Simulation summary

We ran HSE06 on the point defect Ge_Sn in monoclinic Ba2ZnSn [P21/m, no. 11] (substituted fraction x = 1/8) and found that its calculated HOMO-LUMO gap is 0.000 eV.

When O substituting for P (site 3 of 4) in In5Ga2P4As3 [Cm] (1 in 12) is calculated with mBEEF (remark: doubtful: the moment doesn't fit the electron count, so bands are partly filled on this k-mesh), the calculated HOMO-LUMO gap is 0.000 eV.

When the point defect Va_Y^0 in orthorhombic yttrium tantalate [Pmn21, no. 31] (simulation box of 24 atoms) is calculated with PBEsol, the calculated HOMO-LUMO gap is 0.285 eV.

When P substituting for Se (site 1 of 4) in GeSb4Se7 [P-3m1] (1 in 21) is calculated with HSE06, the calculated HOMO-LUMO gap is 0.000 eV.

We ran r2SCAN+rVV10 on the point defect Ni_Cu (site 1 of 2) in enargite (Cu3AsS4) (substituted fraction x = 1/12) and found that its calculated HOMO-LUMO gap is 0.000 eV.

We ran optB88-vdW on the point defect Si_As (site 2 of 2) in tetragonal In4PAs2Sb [I-4, no. 82] (substituted fraction x = 1/8) and found that its calculated HOMO-LUMO gap is 0.000 eV.

We ran HSE06 on P substituting for S (site 3 of 3) in Ba2HgS3 [Pnma] (4.17% P) and found that its calculated HOMO-LUMO gap is 1.199 eV, its net spin magnetization integrated over the cell is 1 μB and its max. atomic spin moment ms is 0.320 μB.

When the point defect Bi_Sb (site 8 of 8) in monoclinic ordered In0.125Ga0.875Sb [Cm, no. 8] (substituted fraction x = 1/24) is calculated with PBEsol, the calculated HOMO-LUMO gap is 0.000 eV.

We ran r2SCAN on the point defect Au_Ge in argutite (germania) (substituted fraction x = 1/8) and found that its calculated HOMO-LUMO gap is 0.000 eV.

When the point defect Si_Ga in trigonal GaAl5N3P3 [P3m1, no. 156] (substituted fraction x = 1/4) is calculated with WC, the calculated HOMO-LUMO gap is 0.000 eV.

When the point defect Va_C^0 in rhombohedral YC3O6H3 [R3m, no. 160] (simulation box of 26 atoms) is calculated with r2SCAN+D3(BJ), the calculated HOMO-LUMO gap is 1.514 eV.

We ran PBEsol on the point defect Li_Hg (site 4 of 4) in tetragonal Hg7STe6 [I-4m2, no. 119] (substituted fraction x = 1/14) and found that its calculated HOMO-LUMO gap is 0.000 eV.

When In5AlAs6 [Pm] is calculated with PBEsol, the calculated HOMO-LUMO gap is 0.032 eV.

We ran rVV10 on the point defect Va_Se^0 (site 6 of 8) in trigonal Hf4ZrS2Se8 [P3m1, no. 156] (simulation box of 45 atoms) and found that its calculated HOMO-LUMO gap is 0.000 eV.

We ran GAM on the point defect Sb_i^0 in orthorhombic CsKSb3 [Fmmm, no. 69] (simulation box of 30 atoms) and found that its calculated HOMO-LUMO gap is 0.000 eV.

We ran DD-RSH-CAM on the point defect Pb_In (site 4 of 8) in monoclinic In4TeSe2S [Pm, no. 6] (substituted fraction x = 1/16) and found that its calculated HOMO-LUMO gap is 0.000 eV.

We ran r2SCAN on the point defect Pb_P (site 4 of 4) in monoclinic SrP3 [C2/m, no. 12] (substituted fraction x = 1/24) and found that its calculated HOMO-LUMO gap is 0.000 eV.

When a neutral Si vacancy (site 13 of 14) in SnGeSi14 [Cm] (48-atom cell) is calculated with HSE06, the calculated HOMO-LUMO gap is 0.000 eV.

When In3AlAs4 [Amm2] is calculated with PBEsol, the calculated HOMO-LUMO gap is 0.069 eV.

We ran HSE06 on SnGe12Si3 [P3m1] and found that its calculated HOMO-LUMO gap is 0.125 eV.

When Ge substituting for Ga in CrGaSe3 [P-1] (1 in 6) is calculated with LDA, the calculated HOMO-LUMO gap is 0.000 eV.

We ran BEEF-vdW on the point defect Cl_O in monoclinic H2Cu3O2F4 [P21/c, no. 14] (substituted fraction x = 1/8) (remark: not the ground state; doubtful: the moment doesn't fit the electron count, so bands are partly filled on this k-mesh) and found that its calculated HOMO-LUMO gap is 0.000 eV.

When the point defect Rh_Co (site 2 of 2) in trigonal CaCo2P2 [P3221, no. 154] (substituted fraction x = 1/12) is calculated with BLYP (remark: doubtful: the k-points may have missed a band edge, or a crossing of bands), the calculated HOMO-LUMO gap is 0.064 eV.

We ran LDA on Cd2HgS3 [P3m1] and found that its calculated HOMO-LUMO gap is 0.117 eV.